Calculated properties

formula & symmetry & case & functional & remark & result \\
\hline
enargite-type Cu$_3$SbS$_4$ & - & niobium replacing antimony, 1 in 4 & PBEsol & - & density of states within about 0.4 eV of the Fermi energy 0.256 states/eV per atom \\
GaNbO4 & P2/c & (010) surface, 5.6 Å film & PBEsol & doubtful: the cells may differ in a second way, such as a distortion that only some of them made, so their differences needn't come from the stated change & ionization energy 7.50 eV \\
ordered Ta$_{0.75}$Nb$_{0.25}$Zn$_3$ & P-6m2 & - & SevenNet-l3i5 (machine-learned potential) & - & ΔH$_f$ 0.02 eV atom⁻¹ \\
CsRu$_2$As$_2$ & I4/mmm & - & HSE06 & - & atomic volume 24.5 A^3/atom \\
Cu$_2$GeSe$_3$(010) slab & Cmc2$_1$ & 10.1 Å film & PBEsol & - & electron affinity χ 4.71 eV \\
Hf$_3$RhCo$_2$Al$_3$ & - & film, in (10-10) orientation,, about 12 Å thick (on the ordered crystal's own axes), with Nb for the outermost Hf & HSE06 & - & density of states within about 0.2 eV of the Fermi energy 0.507 states/eV per atom \\
Sc$_2$Te$_3$(010) slab & Immm & 8.7 Å film & r²SCAN & - & ionization energy 5.28 eV \\
BaAg2Sn2 & I4/mmm & (100) surface, 7.2 Å film & HSE06 & - & density of states within about 0.2 eV of the Fermi energy 0.493 states/eV per atom \\
YZnGa$_2$ & P4/mmm & neutral interstitial yttrium, 32-atom cell, from the pure elements & LDA & doubtful: it includes the strain energy of another functional's geometry & formation enthalpy -1.39 eV \\
YScPt$_2$ & Fm-3m & hafnium replacing scandium, 1 in 8 & PBEsol & - & ΔE$_{sub}$ 0.51 eV \\
MgSc$_2$In & P4/mmm & - & PBEsol & - & density of states within about 0.4 eV of the Fermi energy 0.877 states/eV per atom \\
orthorhombic Al1 Ga1 La2 Si4 & Amm2, orthorhombic & - & PET-MAD-S 1.6 (machine-learned potential) & - & ΔH$_f$ -0.48 eV atom⁻¹ \\
MgV$_2$O$_2$F$_8$ & C2/m & atomically thin sheet, 3 layers & HSE06+D3(BJ) & - & calculated band gap 5.45 eV \\
Ca$_2$Au$_2$PSb(11-20) slab & P3m1 & 8.9 Å film & r²SCAN & - & ionization energy 4.02 eV \\
ordered Sn$_{0.25}$Si$_{0.75}$(100) slab & Pmmn & 8.1 Å film, hydrogen-capped & r²SCAN & - & electron affinity χ 3.38 eV \\
cubic perovskite BaSnO$_3$ & - & cobalt replacing tin, 1 in 8 & DD-r2SCANH & - & calculated energy gap between occupied and unoccupied states 2.624 eV; total magnetic moment per cell 5 μ_B; largest local spin magnetic moment μ$_{spin}$ 3.469 μ_B \\
chalcopyrite CuInTe$_2$ & - & sulfur replacing tellurium, 1 in 16 & SG4 & - & calculated energy gap between occupied and unoccupied states 0.033 eV \\
Mg$_4$Au$_3$Cu & R-3m & - & r²SCAN & - & a 4.570 angstrom; c-axis length 22.50 angstrom; ρ$_{calc}$ 9.200 g/cm^3; average nearest-neighbor distance ⟨d$_{NN}$⟩ 2.763 angstrom; minimum distance between any two atoms 2.723 angstrom \\
Zr$_4$N$_3$(100) slab & I4/mmm & 4.5 Å film & PBEsol & doubtful & electron work function 2.63 eV \\
YScSe$_2$(11-20) slab & P-3m1 & 9.5 Å film & PBEsol & - & electron work function 2.93 eV \\
MnGaGe & P4/nmm & rhodium replacing germanium, 1 in 8 & PBEsol+DMFT & - & long-time d-shell moment in the paramagnet (maximum over sites) 2.772 μ_B; maximum instantaneous local moment of a d shell 3.141 μ_B \\
Sr$_2$Au$_4$Ga$_3$Ge & C222 & zinc replacing gallium (4-fold site), 1 in 9 & r²SCAN & - & a 6.406 angstrom; unit-cell edge length b 6.407 angstrom; c-axis length 10.42 angstrom; average nearest-neighbor distance at the 4-coordinate dopant site 2.648 angstrom; relative variation of the volume per atom -0.388 % \\
Mg$_3$IrCu$_2$(10-10) slab & P-3m1 & 3.8 Å film & r2SCAN+SOC & doubtful & density of states within about 0.2 eV of the Fermi energy 0.333 states/eV per atom \\
ordered GaP$_{0.5}$Sb$_{0.5}$ & - & film, in (010) orientation,, about 7 Å thick ({11-20} on the underlying hexagonal axes) & r²SCAN & doubtful & density of states within about 0.2 eV of the Fermi energy 0.373 states/eV per atom \\
MgAuF$_5$ & P-1 & neutral antisite gold on the magnesium sublattice, 28-atom cell & r²SCAN & - & total magnetic moment per cell 1 μ_B; largest local spin magnetic moment μ$_{spin}$ 0.551 μ_B \\
Ca$_2$Ag(101) slab & I4/mcm & 12.2 Å film & OFR2 & - & electron work function 2.84 eV \\
In$_3$Se(10-10) slab & R-3m & 5.7 Å film & r²SCAN & - & density of states within about 0.2 eV of the Fermi energy 0.299 states/eV per atom \\
Si3Ge2C & Cmc21 & - & GFN1-xTB (tight binding) & - & compression modulus 111 GPa \\
TiSn$_3$S$_3$Se$_5$ & Pm & atomically thin sheet, 1 layer & HSEsol+SOC & - & calculated lowest direct bandgap 0.966 eV \\
LaAu$_2$GaSi(100) slab & P4/nmm & 6.5 Å film & HISS & doubtful & density of states within about 0.2 eV of the Fermi energy 0.251 states/eV per atom \\
Hf3SnSe6Te2 & Cm & sheet, 2 layers & rVV10 & doubtful & electron work function 5.61 eV \\
AuCd-type NbPt(100) slab & - & 4.6 Å film & GAM & doubtful: it includes the strain energy of another functional's geometry & surface formation energy 2.15 J/m² \\